Simulation summary

PBEsol ΔSCF on r2SCAN+rVV10 geometries predicts that a surface In atom (bonded to 5 O, and to O of the adsorbate; 1.4 Å below the adsorbate-free surface's top heavy atom) beside reacted acetylacetone (enol) (split into C5H7O2 (on In) and H (on O)) on bixbyite-phase In₂O₃(111) after hydroxylation, with 3.4 OH/nm² in bridging positions (coverage 0.56 per nm²) (remark: its calibration, in a metal, may not carry over; other products may be lower) has an EB(In 3d5/2) (adsorbate-free surface E_vac = 0, calibrated to one experimental line) of 448.31 eV.